An O atom (neighbours Ga at 1.95 Å (which has 3 O), Ga at 1.96 Å (5 O), In at 2.06 Å (4 O); 2.37 Å from the defect) at an O vacancy (charge 0; the missing O was bonded to 2 In, 1 Ga and 1 Zn; nearest metals Ga at 1.4 Å, In at 2.0 Å, Zn at 2.5 Å, In at 2.7 Å and Zn at 3.2 Å) in InGaZnO4 in the amorphous phase was studied in LAK on r²SCAN geometries (remark: such values missed their lab check; a learned potential made the glass), where its quadrupole coupling C_Q of ¹⁷O equals 4.76 MHz and its field-gradient asymmetry η equals 0.36.